DFT results

Compound, System, Functional, Remark, Result
amorphous InGaZnO4 of low density (4.75 g/cm³), "O atom (neighbours Ga at 1.86 Å (which has 4 O), Ga at 1.88 Å (4 O), In at 2.16 Å (5 O)), defect-free, quenched sample 2", LAK ΔSCF on r2SCAN geometries, not checked against measurements; a learned potential made the glass, core-electron binding energy shift ΔCEBE of O 1s from the O mean in the defect-free film 0.57 eV
OH-terminated monoclinic HfO2(001) (7.6 bridging OH nm⁻²), "band of the O-H stretch of OH bonded to two Hf (one mode per cell) at the reacting site after the step O-H* + HfCl4 → O-HfCl3* + HCl, cell area 1.1 nm²", r2SCAN+rVV10, the product may have lower forms, average interatomic distance in the bonds that stretch 0.961 Å; Cartesian interatomic force constant along the bond 50.1 eV/Å²
amorphous SiO2 with 4.1 OH per nm², "band of the Si-H stretch of SiH3 bonded to O (the higher in wavenumber of 2 such; one mode per cell) at the reacting site before the step O-H* + O-SiH3* → (O)2SiH2* + H2 (earlier: SiH3(NiPr2) binds at O-H and loses NiPr2 as HNiPr2), 1.5 nm² cell", r2SCAN+rVV10, "not checked against measurements; one small patch, and a learned potential made the glass", per-cell infrared absorption intensity for light polarized normal to the surface 3.9 km/mol
zinc-blende Al0.75Sc0.25N with charge-compensating vacancies on 4.17% of the cation sublattice and 4.17% of the N sublattice, "zero stress, one Al34Sc12N46 special quasirandom structure (SQS)", DFT-PBEsol, not checked against measurements, ΔE vs. wurtzite (B4) 108.0 meV per formula unit
isolated Co adatom on Ru(0001) with 25% Mn in the top layer, -, RPBE, the same calculation in r2SCAN+rVV10 missed its lab check on metal adatoms; the added element's arrangement is assumed, ΔE_ads from the free atom (negative = exothermic) -3.646 eV
*Zn(C2H5)Cl → *Zn(C2H5) + *Cl over Ni(111), -, optB88-vdW//rev-vdW-DF2, "the same calculation in rev-vdW-DF2 missed its lab check; no saddle, as the path falls straight to the products; a reactant or product has no intact minimum", peak energy of the proposed reaction pathway with respect to the gaseous reactant -1.73 eV
pristine molybdenum (110) substrate, "C atom (bonded to 2 O and C, and to Mo of the surface) of intact adsorbed EtCOOH, adsorbed at a surface density of 0.89 × 10¹⁴ per cm²", RPBE ΔSCF on r2SCAN+rVV10 geometries, not checked against measurements, "C 1s core-electron binding energy shift (ΔCEBE) from C bonded to 2 O and C in an isolated EtCOOH molecule, with the adsorbate-free slab's work function added -3.74 eV"
nickel impurity at the CSL Σ5 (210)[001] symmetric tilt boundary in fcc silver, A = 0.75 nm² per solute, DFT-PBEsol, the same calculation in r2SCAN missed its lab check, "segregation energy at the most stable site, relative to a substitutional site in bulk Ag (negative = favorable segregation) -0.29 eV"